{"compound": "Li12As2BiP", "space_group": "Imm2", "system": "uniaxial strain ∥ [010]: -1.2%", "method": "AK13", "theoretical energy gap [eV]": 1.57}
{"compound": "CoNi", "space_group": "P-3m1", "method": "LDA", "theoretical energy gap [eV]": 0.00}
{"compound": "CdPbSSe", "space_group": "R-3m", "method": "HSE06", "theoretical energy gap [eV]": 1.10}
{"compound": "Hf6N6TeS2", "space_group": "P-31m", "method": "AM05", "theoretical energy gap [eV]": 0.43}
{"compound": "Ga2Se2Te", "space_group": "I41md", "system": "+1.5% biaxial strain in the (001) plane, other dimensions held", "method": "evGW0@r2SCAN", "theoretical energy gap [eV]": 3.18}
{"compound": "GaZnAg2Y4", "space_group": "R-3m", "system": "sheared by +3.38% between the [1-100] and [11-20] axes", "method": "HSE06", "theoretical energy gap [eV]": 0.00}
{"compound": "β-manganese monoboride", "system": "uniaxial strain ∥ [010]: +0.75%", "method": "optPBE-vdW", "theoretical energy gap [eV]": 0.00, "experiment": "unstrained MnB (Pnma): band gap = 0 eV (a metal, no gap)"}
{"compound": "Li2UO4 (lithium uranate)", "space_group": "Cmmm", "method": "r2SCAN50", "theoretical energy gap [eV]": 7.67}
{"compound": "Nb2Cu2O7", "space_group": "C2/m", "method": "HSE06", "theoretical energy gap [eV]": 3.32}
{"compound": "Al3CoIr2", "space_group": "P4/mmm", "method": "r2SCAN+SOC", "theoretical energy gap [eV]": 0.00}
{"compound": "SrO2 (strontium peroxide)", "space_group": "I4/mmm", "method": "r2SCAN", "theoretical energy gap [eV]": 3.48}
{"compound": "Cs2U2O7", "space_group": "C2/m", "method": "r2SCAN+D3(BJ)", "theoretical energy gap [eV]": 1.92}
{"compound": "GaAlTa6", "space_group": "P-4m2", "method": "PBEsol", "theoretical energy gap [eV]": 0.00}
{"compound": "Pd9MnTa2", "space_group": "I4/mmm", "system": "I4/mmm-type order, 56% pairs of dissimilar atoms", "method": "HSE06", "theoretical energy gap [eV]": 0.00}
{"compound": "Ga4PtIrSr2", "space_group": "Amm2", "method": "MS-PBEl", "theoretical energy gap [eV]": 0.00}
{"compound": "ReCaSb2", "space_group": "P4/nmm", "method": "r2SCAN", "theoretical energy gap [eV]": 0.00}
{"compound": "Ca5PdAg4", "space_group": "P4/mmm", "method": "HISS", "theoretical energy gap [eV]": 0.00}
{"compound": "6H-Ta2Ba4O9", "space_group": "P6_3/m", "system": "under an applied pressure of 8 GPa", "method": "PBEsol", "theoretical energy gap [eV]": 4.14}
{"compound": "ZnWO4 (zinc tungstate)", "space_group": "I4_1/a", "method": "HSE06", "theoretical energy gap [eV]": 3.62}
{"compound": "CuCo2NbTi", "space_group": "Cmmm", "method": "HISS", "theoretical energy gap [eV]": 0.00}
{"compound": "ZnN6", "space_group": "C2", "system": "-3% equibiaxial strain in (001)", "method": "HSE06", "theoretical energy gap [eV]": 4.95}
{"compound": "VNb3Se10", "space_group": "Pm", "system": "+2% equibiaxial strain in (001)", "method": "BEEF-vdW", "remark": "doubtful: the gap is so narrow that the bands may be crossed or inverted", "theoretical energy gap [eV]": 0.12}
{"compound": "Cu2ZnSnS4", "space_group": "Pmc21", "method": "HSE06", "theoretical energy gap [eV]": 0.82}
{"compound": "InAgAu2", "space_group": "I4/mmm", "system": "keeping the Au2CuIn lattice", "method": "HSE06", "theoretical energy gap [eV]": 0.00}